Ta3SiC (Cmcm) | the Boltzmann equation for a metal (r2SCAN, scaled by Ziman's formula, with PBEsol's spin-orbit correction) | phonon-limited resistivity at 77 K by Ziman's formula in r2SCAN, with any correction for spin-orbit coupling 6.80 μΩ cm
Ca-Ni-Rh-Sn compound Ca₂NiRhSn₂ (Pmc2₁, No. 26) | the Boltzmann equation for a metal (r2SCAN, scaled by Ziman's formula, with PBEsol's spin-orbit correction) | phonon-limited resistivity at 77 K by Ziman's formula in r2SCAN, with any correction for spin-orbit coupling 9.23 μΩ cm
Mg-Pt compound MgPt₇ (Fm-3m, No. 225) | the Boltzmann equation for a metal (r2SCAN, scaled by Ziman's formula, with PBEsol's spin-orbit correction) | phonon-limited resistivity at 77 K by Ziman's formula in r2SCAN, with any correction for spin-orbit coupling 3.26 μΩ cm
Ti-Ni-Ir compound TiNiIr₂ (P4/mmm, No. 123) | the Boltzmann equation for a metal (r2SCAN, scaled by Ziman's formula, with PBEsol's spin-orbit correction) | phonon-limited resistivity at 77 K by Ziman's formula in r2SCAN, with any correction for spin-orbit coupling 1.80 μΩ cm
V8Sn (R-3), spin-orbit: if heavy | the Boltzmann equation for a metal (r2SCAN, scaled by Ziman's formula, with PBEsol's spin-orbit correction) | phonon-limited resistivity at 77 K by Ziman's formula in r2SCAN, with any correction for spin-orbit coupling 18.44 μΩ cm
Zr-Ti-Ir compound ZrTiIr (Imma, No. 74) | the Boltzmann equation for a metal (r2SCAN, scaled by Ziman's formula, with PBEsol's spin-orbit correction) | phonon-limited resistivity at 77 K by Ziman's formula in r2SCAN, with any correction for spin-orbit coupling 6.03 μΩ cm
Y3Te2Se2 (C2/m) | the Boltzmann equation for a metal (r2SCAN, scaled by Ziman's formula, with PBEsol's spin-orbit correction) | phonon-limited resistivity at 77 K by Ziman's formula in r2SCAN, with any correction for spin-orbit coupling 7.41 μΩ cm
cubic Laves phase HfW₂ | the Boltzmann equation for a metal (r2SCAN, scaled by Ziman's formula, with PBEsol's spin-orbit correction) | phonon-limited resistivity at 77 K by Ziman's formula in r2SCAN, with any correction for spin-orbit coupling 1.53 μΩ cm
fluorite-type PtSn₂ | the Boltzmann equation for a metal (r2SCAN, scaled by Ziman's formula, with PBEsol's spin-orbit correction) | phonon-limited resistivity at 77 K by Ziman's formula in r2SCAN, with any correction for spin-orbit coupling 3.02 μΩ cm
zirconium palladium antimonide (ZrPdSb) (Pnma, No. 62) | the Boltzmann equation for a metal (r2SCAN, scaled by Ziman's formula, with PBEsol's spin-orbit correction) | phonon-limited resistivity at 77 K by Ziman's formula in r2SCAN, with any correction for spin-orbit coupling 17.25 μΩ cm
Tl-Pb compound Tl₅Pb₄ (I4/mmm, No. 139) | the Boltzmann equation for a metal (r2SCAN, scaled by Ziman's formula, with PBEsol's spin-orbit correction) | phonon-limited resistivity at 77 K by Ziman's formula in r2SCAN, with any correction for spin-orbit coupling 17.36 μΩ cm
NaZr3Te6 (P-3m1) | the Boltzmann equation for a metal (r2SCAN, scaled by Ziman's formula, with PBEsol's spin-orbit correction) | phonon-limited resistivity at 77 K by Ziman's formula in r2SCAN, with any correction for spin-orbit coupling 37.13 μΩ cm
lutetium nickel silicide (LuNiSi₂) (Cmcm, No. 63) | the Boltzmann equation for a metal (r2SCAN, scaled by Ziman's formula, with PBEsol's spin-orbit correction) | phonon-limited resistivity at 77 K by Ziman's formula in r2SCAN, with any correction for spin-orbit coupling 2.49 μΩ cm
Sr-Hg-Al compound SrHgAl (Imm2, No. 44) | the Boltzmann equation for a metal (r2SCAN, scaled by Ziman's formula, with PBEsol's spin-orbit correction) | phonon-limited resistivity at 77 K by Ziman's formula in r2SCAN, with any correction for spin-orbit coupling 6.16 μΩ cm
Mg7Au2In (I4/mmm) | the Boltzmann equation for a metal (r2SCAN, scaled by Ziman's formula, with PBEsol's spin-orbit correction) | phonon-limited resistivity at 77 K by Ziman's formula in r2SCAN, with any correction for spin-orbit coupling 1.37 μΩ cm
La2Pd6Sb (R-3m), spin-orbit: if heavy | the Boltzmann equation for a metal (r2SCAN, scaled by Ziman's formula, with PBEsol's spin-orbit correction) | phonon-limited resistivity at 77 K by Ziman's formula in r2SCAN, with any correction for spin-orbit coupling 12.04 μΩ cm
Lu-Pt-Al compound LuPtAl (Pnma, No. 62) | the Boltzmann equation for a metal (r2SCAN, scaled by Ziman's formula, with PBEsol's spin-orbit correction) | phonon-limited resistivity at 77 K by Ziman's formula in r2SCAN, with any correction for spin-orbit coupling 5.79 μΩ cm
Ta-Ga compound Ta₂Ga₅ (P4/mbm, No. 127) | the Boltzmann equation for a metal (r2SCAN, scaled by Ziman's formula, with PBEsol's spin-orbit correction) | phonon-limited resistivity at 77 K by Ziman's formula in r2SCAN, with any correction for spin-orbit coupling 15.08 μΩ cm
calcium nickel antimonide (Ca₅Ni₂Sb) (I4/mcm, No. 140) | the Boltzmann equation for a metal (r2SCAN, scaled by Ziman's formula, with PBEsol's spin-orbit correction) | phonon-limited resistivity at 77 K by Ziman's formula in r2SCAN, with any correction for spin-orbit coupling 12.38 μΩ cm
Y-Au-In compound YAuIn₂ (I4/mmm, No. 139) | the Boltzmann equation for a metal (r2SCAN, scaled by Ziman's formula, with PBEsol's spin-orbit correction) | phonon-limited resistivity at 77 K by Ziman's formula in r2SCAN, with any correction for spin-orbit coupling 4.41 μΩ cm
lead lanthanum telluride (PbLa₄Te₃) (I4/mmm, No. 139) | the Boltzmann equation for a metal (r2SCAN, scaled by Ziman's formula, with PBEsol's spin-orbit correction) | phonon-limited resistivity at 77 K by Ziman's formula in r2SCAN, with any correction for spin-orbit coupling 6.84 μΩ cm
RuAuBe2 (Fm-3m) | the Boltzmann equation for a metal (r2SCAN, scaled by Ziman's formula, with PBEsol's spin-orbit correction) | phonon-limited resistivity at 77 K by Ziman's formula in r2SCAN, with any correction for spin-orbit coupling 0.44 μΩ cm
Ta-Rh-Ga compound TaRhGa (Pnma, No. 62), spin-orbit: if heavy | the Boltzmann equation for a metal (r2SCAN, scaled by Ziman's formula, with PBEsol's spin-orbit correction) | phonon-limited resistivity at 77 K by Ziman's formula in r2SCAN, with any correction for spin-orbit coupling 21.21 μΩ cm
bismuth scandium telluride (BiSc₃Te₂) (P6₃/mmc, No. 194), spin-orbit: if heavy | the Boltzmann equation for a metal (r2SCAN, scaled by Ziman's formula, with PBEsol's spin-orbit correction) | phonon-limited resistivity at 77 K by Ziman's formula in r2SCAN, with any correction for spin-orbit coupling 5.19 μΩ cm